Calculated properties

1. A15 Nb3Ge, lithium substitutional on germanium, 6.25% Li doping: r²SCAN lattice constant a 5.147 Å, average distance from the dopant site to its 12 nearest neighbors 2.923 Å, ΔV/V (per-atom volumes) 0.005 %
2. PtPd2Te6 (P-3m1): r²SCAN lattice constant a 4.070 Å, lattice parameter c 15.82 Å
3. monoclinic Hg2Ge2P3As (C2): r²SCAN lattice constant a 12.41 Å, b 5.775 Å, lattice parameter c 5.807 Å
4. orthorhombic Zn7SSe6 (Imm2): r²SCAN lattice constant a 3.979 Å, b 27.86 Å, lattice parameter c 5.621 Å
5. zircon-type VScO4, rhenium substitutional on vanadium, site fraction 1/8: HSE06 lattice constant a 6.778 Å, lattice parameter c 6.158 Å, average distance from the dopant site to its 4 nearest neighbors 1.817 Å, ΔV/V (per-atom volumes) 1.078 %
6. NaBaIrH6 (F-43m), Mn substituting for Ir, 1 in 4: r²SCAN lattice constant a 7.764 Å, average distance from the dopant site to its 6 nearest neighbors 1.649 Å, ΔV/V (per-atom volumes) -0.802 %
7. orthorhombic Pd5V (Cmmm): r²SCAN lattice constant a 3.881 Å, b 11.64 Å, lattice parameter c 3.891 Å, mass per unit volume 11.01 g cm⁻³, average nearest-neighbor distance 2.708 Å, smallest interatomic separation 2.700 Å
8. CaRh3O4 (Pm-3n), B substituting for O, 1 in 16: r²SCAN lattice constant a 5.704 Å, average distance from the dopant site to its 3 nearest neighbors 1.909 Å, ΔV/V (per-atom volumes) 1.141 %
9. tetragonal CuCoTi2 (P4mm), scandium substitutional on titanium (next to 2 Co, 4 Cu and 8 Ti), site fraction 1/16: r²SCAN lattice constant a 3.072 Å, lattice parameter c 5.945 Å, average distance from the dopant site to its 14 nearest neighbors 2.904 Å, ΔV/V (per-atom volumes) 1.377 %
10. Na2LaYSe4 (P2/m), Sb substituting for Se (next to 1 La, 3 Na and 2 Y), 1 in 16: r²SCAN lattice constant a 7.403 Å, b 4.274 Å, lattice parameter c 7.386 Å, average distance from the dopant site to its 6 nearest neighbors 3.132 Å, ΔV/V (per-atom volumes) 1.516 %
11. MgCuIn4 (I4/mcm), Au substituting for Cu, 1 in 4: r²SCAN lattice constant a 6.960 Å, lattice parameter c 11.13 Å, average distance from the dopant site to its 10 nearest neighbors 2.933 Å, ΔV/V (per-atom volumes) 1.292 %
12. tetragonal Sc5Se4 (I4/m): r²SCAN lattice constant a 10.53 Å, lattice parameter c 3.764 Å
13. rhombohedral SnSb2Te4 (R-3m), cadmium substitutional on antimony, site fraction 1/8: r2SCAN+rVV10 lattice constant a 4.309 Å, lattice parameter c 41.71 Å, average distance from the dopant site to its 6 nearest neighbors 3.066 Å, ΔV/V (per-atom volumes) -1.943 %
14. monoclinic PdPt4Fe5 (P2/m): r²SCAN lattice constant a 4.611 Å, b 2.735 Å, lattice parameter c 11.07 Å
15. PtSn2HfSe8, antimony substitutional on tin (site 2 of 2) in a sheet, site fraction 1/6: r²SCAN lattice constant a 3.791 Å, b 12.93 Å, z_max − z_min of the atomic positions 3.218 Å, average distance from the dopant site to its 6 nearest neighbors 2.760 Å, areal strain based on area per atom 0.360 %
16. tetragonal ZrSiO4 (I41/amd), nickel substitutional on zirconium, site fraction 1/6: r²SCAN lattice constant a 6.596 Å, lattice parameter c 6.001 Å, average distance from the dopant site to its 8 nearest neighbors 2.220 Å, ΔV/V (per-atom volumes) -0.733 %
17. Sn2Pt3S3Se7 (P3m1): r2SCAN+rVV10 lattice constant a 3.714 Å, lattice parameter c 27.85 Å
18. orthorhombic GaZr3N (Cmcm): r²SCAN lattice constant a 3.397 Å, b 11.42 Å, lattice parameter c 8.846 Å, mass per unit volume 6.918 g cm⁻³, average nearest-neighbor distance 2.382 Å, smallest interatomic separation 2.272 Å
19. orthorhombic AlGa3As2Sb2 (Amm2), germanium substitutional on arsenic (next to 2 Al and 2 Ga), 25% Ge doping: r²SCAN lattice constant a 4.181 Å, b 8.348 Å, lattice parameter c 11.85 Å, average distance from the dopant site to its 4 nearest neighbors 2.455 Å, ΔV/V (per-atom volumes) 0.146 %
20. hexagonal Ga6Pt4La (P-6m2): r²SCAN lattice constant a 7.364 Å, lattice parameter c 4.049 Å, mass per unit volume 11.68 g cm⁻³, average nearest-neighbor distance 2.615 Å, mean nearest-neighbour (NN) distance of platinum for a coordination number of 8 2.663 Å
21. cubic AgCo4Se8 (F-43m): r²SCAN lattice constant a 10.07 Å, mass per unit volume 6.338 g cm⁻³, average nearest-neighbor distance 2.381 Å, smallest interatomic separation 2.365 Å
22. rhombohedral Ga7Te10 (R32), lithium substitutional on gallium (site 2 of 3), site fraction 1/14: HSE06 lattice constant a 14.75 Å, lattice parameter c 17.90 Å, average distance from the dopant site to its 4 nearest neighbors 2.732 Å, ΔV/V (per-atom volumes) 1.208 %
23. monoclinic HgCu2SiS2Te2 (C2), zinc substitutional on copper, site fraction 1/8: r²SCAN lattice constant a 12.14 Å, b 5.918 Å, lattice parameter c 5.907 Å, average distance from the dopant site to its 4 nearest neighbors 2.518 Å, ΔV/V (per-atom volumes) 1.597 %
24. rhombohedral SrBaNCl (R3m), lead substitutional on strontium, site fraction 1/7: r²SCAN lattice constant a 3.962 Å, lattice parameter c 22.30 Å, average distance from the dopant site to its 3 nearest neighbors 2.497 Å, ΔV/V (per-atom volumes) -0.058 %
25. cubic RhMnTiGe (F-43m): PBEsol lattice constant a 5.910 Å, mass per unit volume 8.954 g cm⁻³, average nearest-neighbor distance 2.559 Å, smallest interatomic separation 2.559 Å
26. tetragonal Al4Ru5W (P4/mmm): r²SCAN lattice constant a 3.002 Å, lattice parameter c 15.10 Å, mass per unit volume 9.732 g cm⁻³, average nearest-neighbor distance 2.585 Å, smallest interatomic separation 2.539 Å
27. TaNb2WS8 (Pmm2), P substituting for S (next to 1 Nb and 2 Ta), 1 in 16: r2SCAN+rVV10 lattice constant a 3.304 Å, b 12.28 Å, lattice parameter c 5.721 Å, average distance from the dopant site to its 3 nearest neighbors 2.447 Å, ΔV/V (per-atom volumes) 0.060 %
28. monoclinic AlAgSe2O8 (C2/m), indium substitutional on aluminum, site fraction 1/4: r²SCAN lattice constant a 8.200 Å, b 5.383 Å, lattice parameter c 7.286 Å, average distance from the dopant site to its 6 nearest neighbors 2.127 Å, ΔV/V (per-atom volumes) 3.241 %
29. Sc4Sb3Te (Cmmm), Y substituting for Sc (next to 5 Sb and 1 Te), 1 in 16: r²SCAN lattice constant a 8.353 Å, b 11.81 Å, lattice parameter c 4.175 Å, average distance from the dopant site to its 6 nearest neighbors 3.028 Å, ΔV/V (per-atom volumes) 1.127 %
30. CdSe (Fm-3m), Li substituting for Cd, 6.25% Li: r²SCAN lattice constant a 5.682 Å, average distance from the dopant site to its 6 nearest neighbors 2.873 Å, ΔV/V (per-atom volumes) -0.740 %
31. monoclinic MgSr2TeO6 (C2/m), sulfur substitutional on oxygen (5-fold site), site fraction 1/24: HSE06 lattice constant a 9.915 Å, b 5.599 Å, lattice parameter c 5.635 Å, average distance from the dopant site to its 2 nearest neighbors 2.333 Å, ΔV/V (per-atom volumes) 3.922 %
32. monoclinic Ta2PtSe6 (C2/m): r2SCAN+rVV10 lattice constant a 12.64 Å, b 3.385 Å, lattice parameter c 10.48 Å, mass per unit volume 8.540 g cm⁻³, average nearest-neighbor distance 2.525 Å, lattice angle β of the conventional cell 116.6 °